Simulation summary

According to harmonic transition-state theory on rev-vdW-DF2, the reaction cyclo[C(CH3)(Si)CHCHCHCH]* → (MeCp)* + Si* on Si-terminated HfSi(210) (axes b < c < a) (remark: this method missed its lab check on barriers; the barrier may be too low, as DFT didn't follow the whole path) has a log₁₀ of the forward rate constant k_f (s⁻¹) at 200 °C of 10.3, a log₁₀ of the forward rate constant k_f (s⁻¹) at 300 °C of 10.8, a log₁₀ of the forward rate constant k_f (s⁻¹) at 400 °C of 11.2 and a log10 of the reverse rate coefficient in s⁻¹ per surface site at 300 °C, for unit coverages of the reacting species of 2.7.

According to harmonic transition-state theory on RPBE//rev-vdW-DF2, the reaction Ti(CH3)2Cp2* → Ti(CH3)2(Cp)* + (Cp)* on Si-terminated C54-TiSi2(111) precovered with 5.5 I per nm² (1.82 nm² cell) (remark: the surface itself rearranges; DFT didn't follow the whole path; may be too fast, as any rise to the separated fragments isn't counted; the reactant is unbound in this method, so this means little) has a log₁₀ of the forward rate constant k_f (s⁻¹) at 200 °C of -9.2, a log₁₀ of the forward rate constant k_f (s⁻¹) at 300 °C of -5.5 and a log₁₀ of the forward rate constant k_f (s⁻¹) at 400 °C of -2.8.

At the harmonic transition-state theory on rev-vdW-DF2 level, the reaction AlH3(N(CH3)3)* → AlH2(N(CH3)3)* + H* on Al-terminated θ-CuAl2(001) precovered with 1.1 hfac per nm² (1.83 nm² cell, hfac: hexafluoroacetylacetonate) (remark: this method missed its lab check on clean surfaces' barriers; may be too fast, as any rise to the separated fragments isn't counted) shows a log₁₀ of the forward rate constant k_f (s⁻¹) at 200 °C of 9.3, a log₁₀ of the forward rate constant k_f (s⁻¹) at 300 °C of 10.0, a log₁₀ of the forward rate constant k_f (s⁻¹) at 400 °C of 10.5 and a decadic logarithm of the reactive sticking coefficient at 300 °C in the absence of blocking by the layer of 0.0.

According to harmonic transition-state theory on optB88-vdW//rev-vdW-DF2, the reaction Ru(Me-amd)2(CO)2* → Ru(Me-amd)2(CO)* + CO* on Al-terminated RuAl(100) precovered with 22.3 Ru per nm² (1.61 nm² cell, Me-amd: N,N'-dimethylacetamidinate) (remark: the same calculation in rev-vdW-DF2 missed its lab check on clean surfaces' barriers; an adsorbed state may be short-lived; the program warned about an electronic state; the search may have missed a lower arrangement of the layer; may be too fast, as any rise to the separated fragments isn't counted) has a log₁₀ of the forward rate constant k_f (s⁻¹) at 200 °C of 9.9, a log₁₀ of the forward rate constant k_f (s⁻¹) at 300 °C of 10.5 and a log₁₀ of the forward rate constant k_f (s⁻¹) at 400 °C of 10.9.

According to harmonic transition-state theory on r2SCAN+rVV10//rev-vdW-DF2, the reaction SiH2I2* → SiH2I* + I* on Co/Si-terminated CoSi(100) precovered with 4.3 PF3 per nm² (1.17 nm² cell) (remark: the same calculation in rev-vdW-DF2 missed its lab check on clean surfaces' barriers; only an estimate, as no saddle converged; the slab's lower magnetic state isn't used) has a log₁₀ of the forward rate constant k_f (s⁻¹) at 200 °C of 0.9, a log₁₀ of the forward rate constant k_f (s⁻¹) at 300 °C of 2.8, a log₁₀ of the forward rate constant k_f (s⁻¹) at 400 °C of 4.1, a log10 of the reverse rate coefficient in s⁻¹ per surface site at 300 °C, for unit coverages of the reacting species of -4.3 and a decadic logarithm of the reactive sticking coefficient at 300 °C in the absence of blocking by the layer of -5.6.

According to harmonic transition-state theory on optB88-vdW//rev-vdW-DF2, the reaction Ir(hfac)(CO)2* → Ir(CF3C(O)CC(CF3)O)(CO)2* + H* on Ir(111) precovered with 7.4 Si per nm² (1.61 nm² cell, hfac: hexafluoroacetylacetonate) (remark: the same calculation in rev-vdW-DF2 missed its lab check on clean surfaces' barriers; the surface itself rearranges; may be too fast, as any rise to the separated fragments isn't counted) has a log₁₀ of the forward rate constant k_f (s⁻¹) at 200 °C of -6.0, a log₁₀ of the forward rate constant k_f (s⁻¹) at 300 °C of -2.5, a log₁₀ of the forward rate constant k_f (s⁻¹) at 400 °C of 0.0 and a log10 of the probability of reaction per surface impingement from the gas at 300 °C of 0.0.

At the harmonic transition-state theory on optB88-vdW//rev-vdW-DF2 level, the reaction Ru(chd)(CO)3* + O* → Ru(chd)(CO)2* + CO2* on Ru(10-15) (chd: 1,3-cyclohexadiene) (remark: the same calculation in rev-vdW-DF2 missed its lab check on barriers; the barrier may be far too high, as the path may not begin at the reactant's lowest pose; only an estimate, as no saddle converged) shows a base-10 logarithm of the per-site forward rate constant in s⁻¹ at 200 °C and unit coverages of -4.7, a base-10 logarithm of the per-site forward rate constant in s⁻¹ at 300 °C and unit coverages of -1.9, a base-10 logarithm of the per-site forward rate constant in s⁻¹ at 400 °C and unit coverages of 0.0 and a log10 of the reverse rate coefficient in s⁻¹ per surface site at 300 °C, for unit coverages of the reacting species of -4.4.

At the harmonic transition-state theory on r2SCAN+rVV10//rev-vdW-DF2 level, CH3CH2CH2* → CH3CH2CH* + H* on Si/Ti-terminated Ti5Si3(0001) (remark: the same calculation in rev-vdW-DF2 missed its lab check on barriers; run without spin, with rev-vdW-DF2's change with spin added; the program warned about an electronic state; the barrier may be too low, as DFT didn't follow the whole path) shows a log₁₀ of the forward rate constant k_f (s⁻¹) at 200 °C of 3.5, a log₁₀ of the forward rate constant k_f (s⁻¹) at 300 °C of 5.3, a log₁₀ of the forward rate constant k_f (s⁻¹) at 400 °C of 6.5 and a log10 of the reverse rate coefficient in s⁻¹ per surface site at 300 °C, for unit coverages of the reacting species of -2.8.

At the harmonic transition-state theory on r2SCAN+rVV10//rev-vdW-DF2 level, the reaction Ta(CH3)3Cl2* + H* → Ta(CH3)2Cl2* + CH4* on Al-terminated Al3Ta(110) precovered with 17.2 H per nm² (1.4 nm² cell) (remark: the same calculation in rev-vdW-DF2 missed its lab check on clean surfaces' barriers; the surface itself rearranges; the layer rearranges into a higher form than its reference, and a lower one may exist; the barrier may be too high, as the path starts above the reactants' lowest state; the search may have missed a lower arrangement of the layer; may include a further rebuilding of the surface; may be too fast, as any rise to the separated fragments isn't counted) shows a base-10 logarithm of the per-site forward rate constant in s⁻¹ at 200 °C and unit coverages of -19.2, a base-10 logarithm of the per-site forward rate constant in s⁻¹ at 300 °C and unit coverages of -13.5 and a base-10 logarithm of the per-site forward rate constant in s⁻¹ at 400 °C and unit coverages of -9.5.

According to harmonic transition-state theory on r2SCAN+rVV10//rev-vdW-DF2, the reaction PH* → H* + P* on Si-terminated Mo5Si3(110) (remark: the same calculation in rev-vdW-DF2 missed its lab check on barriers; the barrier may be too low, as DFT didn't follow the whole path) has a log₁₀ of the forward rate constant k_f (s⁻¹) at 200 °C of 11.5, a log₁₀ of the forward rate constant k_f (s⁻¹) at 300 °C of 11.8, a log₁₀ of the forward rate constant k_f (s⁻¹) at 400 °C of 12.0 and a log10 of the reverse rate coefficient in s⁻¹ per surface site at 300 °C, for unit coverages of the reacting species of 5.8.

According to harmonic transition-state theory on optB88-vdW//rev-vdW-DF2, the reaction Ta(NH3)Cp2* → Ta(NH3)(Cp)* + (Cp)* on N-terminated ε-TaN(10-11) (remark: the same calculation in rev-vdW-DF2 missed its lab check on barriers; a much lower path may exist; an earlier saddle may be higher; only an estimate, as no saddle converged) has a log₁₀ of the forward rate constant k_f (s⁻¹) at 200 °C of 2.8, a log₁₀ of the forward rate constant k_f (s⁻¹) at 300 °C of 4.9, a log₁₀ of the forward rate constant k_f (s⁻¹) at 400 °C of 6.4 and a log10 of the reverse rate coefficient in s⁻¹ per surface site at 300 °C, for unit coverages of the reacting species of -1.5.

At the harmonic transition-state theory on RPBE//rev-vdW-DF2 level, the reaction CoCp(CO)2* → CoCp(CO)* + CO* on Si-terminated CoSi2(111) precovered with 8.1 H per nm² (A = 1.49 nm²) (remark: the layer has a lower arrangement that the search missed; may be too fast, as any rise to the separated fragments isn't counted; the reactant is unbound in this method, so this means little) shows a log₁₀ of the forward rate constant k_f (s⁻¹) at 200 °C of 3.3, a log₁₀ of the forward rate constant k_f (s⁻¹) at 300 °C of 4.8 and a log₁₀ of the forward rate constant k_f (s⁻¹) at 400 °C of 5.9.

According to harmonic transition-state theory on rev-vdW-DF2, Hf(NH)I3* → HfI3* + NH* on Hf/N-terminated HfN(100) (remark: this method missed its lab check on barriers; no saddle was found on the path) has a log₁₀ of the forward rate constant k_f (s⁻¹) at 200 °C of -13.3, a log₁₀ of the forward rate constant k_f (s⁻¹) at 300 °C of -8.5, a log₁₀ of the forward rate constant k_f (s⁻¹) at 400 °C of -5.1 and a log10 of the reverse rate coefficient in s⁻¹ per surface site at 300 °C, for unit coverages of the reacting species of 10.5.

At the harmonic transition-state theory on RPBE//rev-vdW-DF2 level, the surface reaction Rh(CH2CHCH2)3_ads → Rh(CH2CHCH2)2(CH2CHCH)_ads + H_ads on Rh(111) with 1.9 × 10¹⁴ cm⁻² of preadsorbed CH2CHCH2 (A = 1.57 nm²) (remark: the barrier may be far too high, as the path may not begin at the reactant's lowest pose; may be too fast, as any rise to the separated fragments isn't counted; the reactant is unbound in this method, so this means little) shows a log₁₀ of the forward rate constant k_f (s⁻¹) at 200 °C of 10.3, a log₁₀ of the forward rate constant k_f (s⁻¹) at 300 °C of 11.0 and a log₁₀ of the forward rate constant k_f (s⁻¹) at 400 °C of 11.4.

According to harmonic transition-state theory on r2SCAN+rVV10//rev-vdW-DF2, the reaction PH2* → PH* + H* on Al-terminated NiAl(100) (remark: the same calculation in rev-vdW-DF2 missed its lab check on barriers) has a log₁₀ of the forward rate constant k_f (s⁻¹) at 200 °C of 6.4, a log₁₀ of the forward rate constant k_f (s⁻¹) at 300 °C of 7.6, a log₁₀ of the forward rate constant k_f (s⁻¹) at 400 °C of 8.5 and a log10 of the reverse rate coefficient in s⁻¹ per surface site at 300 °C, for unit coverages of the reacting species of -1.3.

At the harmonic transition-state theory on rev-vdW-DF2 level, the reaction N2H4* → 2 NH2* on Mo(110) precovered with 3.6 PF3 per nm² (1.12 nm² cell) (remark: this method missed its lab check on clean surfaces' barriers) shows a log₁₀ of the forward rate constant k_f (s⁻¹) at 200 °C of 9.8, a log₁₀ of the forward rate constant k_f (s⁻¹) at 300 °C of 10.5, a log₁₀ of the forward rate constant k_f (s⁻¹) at 400 °C of 10.9 and a log10 of the reverse rate coefficient in s⁻¹ per surface site at 300 °C, for unit coverages of the reacting species of -10.8.

According to harmonic transition-state theory on r2SCAN+rVV10//rev-vdW-DF2, the reaction HCl* → Cl* + H* on Ni/Si-terminated NiSi(111) precovered with 6.9 Cl per nm² (A = 1.16 nm²) (remark: the same calculation in rev-vdW-DF2 missed its lab check on clean surfaces' barriers) has a log₁₀ of the forward rate constant k_f (s⁻¹) at 200 °C of 6.1, a log₁₀ of the forward rate constant k_f (s⁻¹) at 300 °C of 7.1, a log₁₀ of the forward rate constant k_f (s⁻¹) at 400 °C of 7.8 and a decadic logarithm of the reactive sticking coefficient at 300 °C in the absence of blocking by the layer of -4.8.

According to harmonic transition-state theory on RPBE//rev-vdW-DF2, the reaction SiH3Cl* → SiH3* + Cl* on Si-terminated IrSi(011) (axes b < a < c) precovered with 7.6 Si per nm² (A = 1.57 nm²) (remark: the reactant is unbound in this method, so this means little) has a log₁₀ of the forward rate constant k_f (s⁻¹) at 200 °C of 4.6, a log₁₀ of the forward rate constant k_f (s⁻¹) at 300 °C of 5.9 and a log₁₀ of the forward rate constant k_f (s⁻¹) at 400 °C of 6.8.

At the harmonic transition-state theory on RPBE//rev-vdW-DF2 level, the step cyclo[CH(CH3)CH2N(CH3)2SiO]* → SiOCH(CH2N(CH3)2)(CH3)* on the Ni(111) slab (remark: the surface itself rearranges; further bonds break past the saddle) shows a log₁₀ of the forward rate constant k_f (s⁻¹) at 200 °C of -16.9, a log₁₀ of the forward rate constant k_f (s⁻¹) at 300 °C of -11.7, a log₁₀ of the forward rate constant k_f (s⁻¹) at 400 °C of -8.1 and a base-10 logarithm of the reverse reaction rate constant in s⁻¹ at 300 °C of -5.9.

According to harmonic transition-state theory on optB88-vdW//rev-vdW-DF2, Al(dmap)I2* → AlI2* + dmap* on Ni2Al3(10-11) terminated by Al (dmap: 1-dimethylamino-2-propoxide) (remark: the same calculation in rev-vdW-DF2 missed its lab check on barriers; the barrier may be far too high, as the path may not begin at the reactant's lowest pose; DFT didn't follow the whole path; further bonds break past the saddle) has a log₁₀ of the forward rate constant k_f (s⁻¹) at 200 °C of 6.3, a log₁₀ of the forward rate constant k_f (s⁻¹) at 300 °C of 7.6, a log₁₀ of the forward rate constant k_f (s⁻¹) at 400 °C of 8.5, a log10 of the reverse rate coefficient in s⁻¹ per surface site at 300 °C, for unit coverages of the reacting species of 4.3 and a log10 of the probability of reaction per surface impingement from the gas at 300 °C of 0.0.

According to harmonic transition-state theory on rev-vdW-DF2, the cleavage of AlClI* into AlCl* and I* on Al/Cu-terminated η2-CuAl(001) (setting with b shortest and a longest) (remark: this method missed its lab check on barriers) has a log₁₀ of the forward rate constant k_f (s⁻¹) at 200 °C of 9.8, a log₁₀ of the forward rate constant k_f (s⁻¹) at 300 °C of 10.3, a log₁₀ of the forward rate constant k_f (s⁻¹) at 400 °C of 10.6 and a log10 of the reverse rate coefficient in s⁻¹ per surface site at 300 °C, for unit coverages of the reacting species of 9.3.

At the harmonic transition-state theory on rev-vdW-DF2 level, the reaction Al(N(CH3)2)2(EtCp)* → Al(N(CH3)2)(EtCp)* + N(CH3)2* on Al/Co-terminated CoAl(110) (remark: this method missed its lab check on barriers; an adsorbate's ring lies on the surface, and has nearly left its metal) shows a log₁₀ of the forward rate constant k_f (s⁻¹) at 200 °C of 2.5, a log₁₀ of the forward rate constant k_f (s⁻¹) at 300 °C of 4.2, a log₁₀ of the forward rate constant k_f (s⁻¹) at 400 °C of 5.4 and a log10 of the reverse rate coefficient in s⁻¹ per surface site at 300 °C, for unit coverages of the reacting species of 3.0.

At the harmonic transition-state theory on rev-vdW-DF2 level, Al(CH3)ClF* → Al(CH3)Cl* + F* on D0₂₃-ZrAl3(110), Al-terminated (remark: this method missed its lab check on barriers) shows a log₁₀ of the forward rate constant k_f (s⁻¹) at 200 °C of 8.1, a log₁₀ of the forward rate constant k_f (s⁻¹) at 300 °C of 9.0, a log₁₀ of the forward rate constant k_f (s⁻¹) at 400 °C of 9.6, a log10 of the reverse rate coefficient in s⁻¹ per surface site at 300 °C, for unit coverages of the reacting species of 10.9 and a log10 of the probability of reaction per surface impingement from the gas at 300 °C of 0.0.

At the harmonic transition-state theory on optB88-vdW//rev-vdW-DF2 level, the Langmuir–Hinshelwood step H2* + Cl* → HCl* + H* on Cl-precovered (6.9 Cl per nm²) Al/Rh-terminated RhAl(110) (A = 1.01 nm²) (remark: the same calculation in rev-vdW-DF2 missed its lab check on clean surfaces' barriers) shows a base-10 logarithm of the per-site forward rate constant in s⁻¹ at 200 °C and unit coverages of 2.6, a base-10 logarithm of the per-site forward rate constant in s⁻¹ at 300 °C and unit coverages of 4.4 and a base-10 logarithm of the per-site forward rate constant in s⁻¹ at 400 °C and unit coverages of 5.7.